Task: estimate the r²SCAN + Boltzmann transport with a constant mean free path result for LiBaGe2 in #62 (r2SCAN-optimized geometry with lattice parameters b < a < c) (remark: this method missed its lab check; the mean Hall coefficient's sign depends on the scattering that is assumed; so anisotropic that a polycrystal's value can lie far from the mean).
Answer: ordinary weak-field Hall coefficient at 295 K (negative if electron-like) (field along a) -5.26 ×10⁻¹⁰ m³/C, ordinary weak-field Hall coefficient at 295 K (negative if electron-like) (field along b) -8.81 ×10⁻¹⁰ m³/C, ordinary weak-field Hall coefficient at 295 K (negative if electron-like) (field along c) -0.242 ×10⁻¹⁰ m³/C and ordinary weak-field Hall coefficient at 295 K (negative if electron-like) (averaged over directions) -4.77 ×10⁻¹⁰ m³/C

Q: What does ωB97X-D3(BJ) give for the gas-phase formation of CH3N(CH3)SiH2SiH3 and H2 from SiH3N(CH3)2 and SiH4 by silylation?
A: The Si-Si distance (new bond in the first product) is 2.33 Å, the Si-Si Mayer bond order (new bond in the first product) is 0.94, the Hirshfeld charge on the Si at the reaction site in the first product is 0.26 e, the H-H distance (new bond in the second product) is 0.76 Å and the H-H Mayer bond order (new bond in the second product) is 1.00.

Task: estimate the r²SCAN on r²SCAN+rVV10 geometries result for the reaction Si-C + H2O → Si-OH + H-C of one molecule with one Si-C bond in a-SiC:H with 42 at.% H (modeled as Si40C44H60) (one Si–C bond (1.9 Å, chosen for a low saddle-point energy), Si under attack 4-fold coordinated by C, leaving C 4-fold by Si at 86°, 121° and 122° to the bond) (remark: not checked against measurements; the glass is a bond-switching model).
Answer: energy of the molecule beside the bond before it reacts (relative to the free gas and the empty glass) -0.10 eV

Task: estimate the r²SCAN+rVV10 result for the reaction Te (adatom) + Ge (top layer) → Te (top layer) + Ge (adatom) (incorporation of an adatom) on clean Ge(001)-(2×1) surface (lateral cell area of 2.56 nm²).
Answer: mean length of the Te atom's bonds to the host (as an adatom) 2.60 Å and mean length of the Te atom's bonds to the host (in the top layer) 2.74 Å

Task: estimate the ωB97M-V//ωB97X-D3(BJ) result for the gas-phase dissociation GeMe(OMe)3 → Ge(OMe)3 + CH3 (remark: not checked against measurements).
Answer: bond dissociation energy at 0 K 3.45 eV

Task: estimate the transition-state theory on rev-vdW-DF2//r²SCAN+rVV10 (no better than guessing on published processes) result for the initial uptake of bis(tert-butylimido)bis(dimethylamido)molybdenum after the inhibitor aniline (100 Pa; a layer with a one-molecule gap in each cell wherever it stays) on bare TiN(100) versus amorphous SiO2 with 4.1 OH per nm² (precursor at 10 Pa) (remark: this method missed its lab check on sticking probabilities; first steps on ideal surfaces, not a film's selectivity; one patch of a glass that a learned potential made; the slab has a lower form; this approach missed its lab check on selectivity; uptake on SiO2 may be too high; uptake on TiN(100) is rough).
Answer: log10 of the uptake rate on TiN(100) over that on SiO2 (150 °C) -27.9, log10 of the uptake rate on TiN(100) over that on SiO2 (250 °C) -23.9 and log10 of the uptake rate on TiN(100) over that on SiO2 (350 °C) -21.1

Task: estimate the r2SCAN result for cation-codoped polar orthorhombic Hf0.5Zr0.5O2 containing Ca (6.25% of cation sites) and W (6.25% of cation sites) (σ = 0, one Hf14Zr14Ca2W2O64 SQS supercell, coherent polarization reversal with polar/spacer layer exchange) (remark: not checked against measurements).
Answer: switching barrier 34.8 meV per formula unit, energy of the reversed state relative to the start, with the dopants left in place -4.3 meV per formula unit and spontaneous polarization (half the charge switched along c) 50.9 μC/cm²

Q: What does transition-state theory on ωB97M-V//r²SCAN+rVV10 give for the reaction MoO2(acac)2 → MoO2(acac)* + acac* (MoO2(acac)2 = bis(acetylacetonato)dioxomolybdenum) on amorphous TiO2 with 4.1 OH per nm² (1.46 nm² cell, gas at 10 Pa) (remark: r2SCAN+rVV10 missed its lab check on sticking probabilities; a higher saddle may lie on the way; a lower, reacted state exists; an unconfirmed saddle; an upper limit; crowded by its periodic images; one patch of a glass that a learned potential made; the product can fall back, so it assumes a further step that takes 1 s)?
A: The log10 of the net rate per site in s⁻¹, ignoring competing reactions (150 °C) is 3.4, the log10 of the net rate per site in s⁻¹, ignoring competing reactions (250 °C) is 1.7, the log10 of the net rate per site in s⁻¹, ignoring competing reactions (350 °C) is -1.4 and the log10 of the net rate per site in s⁻¹, ignoring competing reactions (450 °C) is -3.6.

Task: estimate the harmonic transition-state theory on r²SCAN+rVV10//rev-vdW-DF2 result for the bond scission of adsorbed CHCO that gives CHC* and O* on molybdenum (111) (remark: the same calculation in rev-vdW-DF2 missed its lab check on barriers).
Answer: log10 of the forward rate constant in s⁻¹ (200 °C) 4.3, log10 of the forward rate constant in s⁻¹ (300 °C) 5.8, log10 of the forward rate constant in s⁻¹ (400 °C) 6.9 and log10 of the backward rate constant in s⁻¹ (300 °C, per site at unit coverages) -4.8

Task: estimate the transition-state theory on optB88-vdW//r²SCAN+rVV10 result for the reaction [C6H5O]* + MoO2Cl2 → Cl* + [C6H5O]MoO2Cl at a full inhibitor layer of phenol (bound by phenol + OH* → C6H5O* + H2O; 3.6 per nm²), less one molecule per cell, on non-crystalline Al2O3 with 7.2 surface OH groups per square nanometer (in-plane cell area 1.11 nm², pressure of the gas 10 Pa) (remark: not checked against measurements; from a constrained structure, not a true saddle; one patch of a glass that a learned potential made; the slab has a lower form; the top may be a constrained point on the way into the layer; with estimated vibrations).
Answer: log10 of the rate constant of the reaction from the adsorbed state in s⁻¹ (400 °C) 4.7

Q: What does HSE06-D3//r²SCAN+rVV10 give for atomic Cl adsorbed on GaAs(100)-(2×2), ending in As-S pairs (coverage 0.78 per nm²) (remark: not checked against measurements)?
A: The adsorption energy (negative if bound) is -2.16 eV and the adsorption energy (against half a free Cl2 molecule) is -0.85 eV.

Task: estimate the rev-vdW-DF2 result for an adlayer of atomic O on Si-terminated PtSi(011) (axes b < a < c) (lateral cell area: 1.58 nm²) (remark: not checked against measurements; the surface itself rearranges; lies above a mixture of thinner and denser layers in rev-vdW-DF2; may be far too high, as forms that rebuild the surface were set aside).
Answer: mean formation energy per adsorbate (10.1 per nm², against O2(g)) -2.80 eV

Task: estimate the HSE06 result for Al on Si's site next to a vacancy of O in α-quartz SiO2 in P3221 (in its lowest form at each charge) (remark: not checked against measurements).
Answer: slope of the formation energy with tensile biaxial strain in the (001) plane (charge -1, Fermi level at the valence band top) -26 meV/%, slope of the formation energy with tensile strain under uniaxial stress along [100] (charge -1, Fermi level at the valence band top, minimum over orientations) -27 meV/% and slope of the formation energy with tensile strain under uniaxial stress along [100] (charge -1, Fermi level at the valence band top, maximum over orientations) -2 meV/%

Task: estimate the rev-vdW-DF2 result for the Cu_4 cluster on H-terminated Si0.5Ge0.5(100)-(2×1) (one H per dimer atom) (adsorbed without reacting with the surface) (remark: the same calculation in r2SCAN+rVV10 missed its lab check; an atom lies within the surface; rests on an intact structure that is metastable against reacting with the surface; the flat form isn't level).
Answer: energy of the heaped or upright form less the flat-lying form 0.15 eV

Task: estimate the HSE06 result for a single C atom adsorbed on a suspended 2H-MoTe2 monolayer (remark: the defect holds the carrier little better than the perfect sheet does; the same atoms are lower as another defect; such values missed their lab check).
Answer: transition level above valence band (0/-2) 1.79 eV, transition level below conduction band (0/-2) -0.22 eV and transition level relative to the vacuum level (0/-2) -3.42 eV

Task: estimate the CCSD(T)//ωB97X-D3(BJ) result for the gas-phase dissociative ionization e⁻ + SiMe(NEt2) → SiMe⁺ + NEt2 + 2 e⁻ (remark: not checked against measurements).
Answer: thermochemical threshold energy at 0 K 11.06 eV